compound	space group	theory	CIE L*	redness (a*)	colour coordinate b*	C* value in CIELAB color space
monoclinic Ni1 P4 W3	Pm	r2SCAN	76	0.00	3	3
BaPtIn4	Cmcm	r2SCAN	85	0.00	5	6